Calculated properties

At the r2SCAN+rVV10 with HSE06 band edges level, a film of trigonal SiO2(10-10) on rhombohedral ZnSnF6(01-12) shows an Ev(film) - Ev(substrate) of 1.16 eV and an Ec(film) - Ec(substrate) of 2.70 eV.
According to r2SCAN+rVV10 with HSE06 band edges, a film of rhombohedral CdCl2(0001) on hexagonal MoTe2(0001) has an Ev(film) - Ev(substrate) of -3.66 eV and an Ec(film) - Ec(substrate) of -0.00437 eV.
At the r2SCAN+rVV10 with HSE06 band edges level, a film of zircon-type GdVO4(100) on monoclinic V2O5(001) (remark: 4f levels left out) shows an Ev(film) - Ev(substrate) of 1.58 eV and an Ec(film) - Ec(substrate) of 3.21 eV.
At the r2SCAN+rVV10 with HSE06 band edges level, a film of tetragonal SrHCl(001) on cubic PbS(100) shows an Ev(film) - Ev(substrate) of -2.05 eV and an Ec(film) - Ec(substrate) of 2.55 eV.
At the r2SCAN+rVV10 with HSE06 band edges level, a film of cubic KCl(110) on hexagonal BeO(11-20), lattice match 2 shows an Ev(film) - Ev(substrate) of 1.06 eV and an Ec(film) - Ec(substrate) of -1.94 eV.
At the r2SCAN+rVV10 with HSE06 band edges level, a film of monoclinic BiVO4(010) on orthorhombic Bi2TeO6(010) shows an Ev(film) - Ev(substrate) of 0.526 eV and an Ec(film) - Ec(substrate) of 0.699 eV.
According to r2SCAN+rVV10 with HSE06 band edges, a film of trigonal SnS2(0001) on hexagonal MoSe2(0001), lattice match 2 has an Ev(film) - Ev(substrate) of -1.73 eV and an Ec(film) - Ec(substrate) of -0.852 eV.
According to r2SCAN+rVV10 with HSE06 band edges, a film of trigonal MgCl2(0001) on rhombohedral B6As(0001) has an Ev(film) - Ev(substrate) of -2.26 eV and an Ec(film) - Ec(substrate) of 1.35 eV.
According to r2SCAN+rVV10 with HSE06 band edges, a film of zinc-blende AlSb(110) on rhombohedral RbHoSe2(10-14) (remark: 4f levels left out) has an Ev(film) - Ev(substrate) of 1.17 eV and an Ec(film) - Ec(substrate) of 0.164 eV.
According to r2SCAN+rVV10 with HSE06 band edges, a film of tetragonal SrWO4(001) on cubic SrTiO3(100) has an Ev(film) - Ev(substrate) of -1.98 eV and an Ec(film) - Ec(substrate) of 0.635 eV.
According to r2SCAN+rVV10 with HSE06 band edges, a film of tetragonal MgF2(110) on rhombohedral ZnPtF6(01-12) has an Ev(film) - Ev(substrate) of -1.58 eV and an Ec(film) - Ec(substrate) of 3.78 eV.
At the r2SCAN+rVV10 with HSE06 band edges level, a film of cubic Y3Al5O12(110) on SiC(110) (F-43m) shows an Ev(film) - Ev(substrate) of -2.56 eV and an Ec(film) - Ec(substrate) of 1.47 eV.
At the r2SCAN+rVV10 with HSE06 band edges level, I-42d CuAlS2(103) on Pcca BiGaO3(100) shows an Ev(film) - Ev(substrate) of 1.45 eV and an Ec(film) - Ec(substrate) of 1.65 eV.
According to r2SCAN+rVV10 with HSE06 band edges, a film of cubic Mg2Ge(110) on rhombohedral RbLaO2(10-14) has an Ev(film) - Ev(substrate) of 3.07 eV and an Ec(film) - Ec(substrate) of -1.25 eV.
According to r2SCAN+rVV10 with HSE06 band edges, a film of rock-salt LiF(100) on tetragonal BaO2(001), lattice match 2 has an Ev(film) - Ev(substrate) of -4.34 eV and an Ec(film) - Ec(substrate) of 3.65 eV.
At the r2SCAN+rVV10 with HSE06 band edges level, a film of rhombohedral LaAlO3(10-14) on orthorhombic NdGaO3(100) (remark: 4f levels left out) shows an Ev(film) - Ev(substrate) of 0.271 eV and an Ec(film) - Ec(substrate) of -0.160 eV.